DFT results

trigonal TiSeS [#164], (4,4) superlattice by DFT (LDA) => calculated band gap 0.0 eV
LaLuGeI2, freestanding sheet, bilayer, 0° twist, I atop I by PBE+D3(BJ) (remark: doubtful) => ionization potential 4.4 eV
Sb2Se2Te, freestanding sheet, 180°-twisted bilayer, Se-on-Sb stacking by DFT (LDA) => calculated band gap 0.4 eV
BaFCl [P4/nmm] by PET-MAD-S 1.6 (machine-learned potential) => heat of formation -3.7 eV/atom
HgMgSe2 [P63mc] by DFT-PBEsol => heat of formation -0.7 eV/atom
C15 HfCo2 [Fd-3m] by DFT-PBEsol => D(E) averaged from about 0.4 eV below to about 0.4 eV above EF 1.287 states/eV per atom, spin polarization ratio near the Fermi energy -34.41 %, largest local magnetic moment (spin contribution) 0.684 Bohr magnetons
GeSb2STe3, freestanding sheet, bilayer, 0° twist, Te atop Te by DFT (LDA) (remark: doubtful: the k-mesh, or the interpolation on it, may be too coarse) => work function Φ 4.5 eV
WS2, freestanding sheet by rev-vdW-DF2 => cell length a 3.169 Å, average nearest-neighbor distance ⟨dNN⟩ 2.416 Å, thickness between the outermost atoms 3.155 Å
orthorhombic K2La2BiSb [#25], (2,2) superlattice by DFT-PBEsol => calculated band gap 0.0 eV
monoclinic Ti4CoNiCu2 [#11], (2,2) superlattice by DFT-PBEsol (remark: doubtful: it includes the strain energy of another functional's geometry) => heat of formation -0.2 eV/atom
zinc-blende SiGe, (1,1) superlattice by DFT-HSE06 => calculated band gap 1.2 eV [lab value: Si0.5Ge0.5 (alloy, amorphous): optical gap = 1.43 eV (film, hydrogenated a-Si,Ge:H, about 50 at.% Ge, magnetron sputtered, Tauc plot)]
CdMnO2 [P3m1] by DFT (LDA) (remark: not the ground state) => D(E) averaged from about 0.4 eV below to about 0.4 eV above EF 0.210 states/eV per atom, spin polarization ratio near the Fermi energy 45.65 %
HfTiO4 [P2/c], 2 + 2 superlattice by DFT (LDA) => calculated band gap 2.8 eV [lab value: HfTiO4 (orthorhombic, Pbcn): optical gap = 3.42 eV (film, as deposited, indirect allowed transition, XPS Hf:Ti 0.48:0.52, optical absorption)]
InS, freestanding sheet, 180°-twisted bilayer, S-on-In stacking by PBE+D3(BJ) => bilayer binding energy 0.287 J/m2
InSe, freestanding sheet by r2SCAN+D3(BJ) (remark: doubtful: it includes the strain energy of another functional's geometry) => heat of formation -0.6 eV/atom
LaPd2GaSb [Pma2], 2 + 2 superlattice by DFT-PBE => average bond length from Ga to its 4 closest atoms 2.547 Å
NaCl-type HfC by DFT (LDA) => atomic volume 12 A^3/atom
hexagonal CsTaS3 [#186] by DFT-PBE (remark: doubtful: it includes the strain energy of another functional's geometry) => heat of formation -1.2 eV/atom
rhombohedral Ga2NP [#160] by DFT-HSE06 => calculated band gap 0.0 eV
CsCl-type KCl by RPBE => longitudinal wave speed cL in a polycrystal 3.260 km/s, speed of sound (shear waves, polycrystal) 1.589 km/s, Debye temperature ΘD from the average sound velocity 169.6 K [lab value: KCl (Fm-3m): longitudinal speed of sound = 3.92 km/s (298 K), transverse speed of sound = 2.19 km/s (isotropic average), Debye temperature = 233 K]
NbNBr, freestanding sheet, bilayer, parallel stacking, Br over Nb by PBE+D3(BJ) => D(E) averaged from about 0.2 eV below to about 0.2 eV above EF 1.303 states/eV per atom, bilayer binding energy 0.445 J/m2
tetragonal Mg2RbAgF6 [#123], (1,1) superlattice by DFT-PBE => atomic volume 13 A^3/atom
hexagonal LaTeF [#186] by rSCAN => hole conductivity effective mass (directional harmonic mean) 0.903 m0
tetragonal Pt2CuAl [#123] by DFT (LDA) => D(E) averaged from about 0.4 eV below to about 0.4 eV above EF 0.199 states/eV per atom